Calculated properties

Task: estimate the SCAN result for monoclinic RuNbTa2Zr2 (C2/m) (remark: doubtful: it includes the strain energy of another functional's geometry).
Answer: formation energy -0.30 eV per atom

Q: What does r2SCAN give for tetragonal Al2InCr (I4/mmm)?
A: The formation energy is 0.00 eV per atom.

Task: estimate the SevenNet-l3i5 (machine-learned potential) result for tetragonal Sn2RuRhBa (P4/nmm).
Answer: formation energy -0.39 eV per atom

Q: What does PBEsol give for trigonal Nb2HfSi2C5 (P3m1)?
A: The formation energy is 0.05 eV per atom.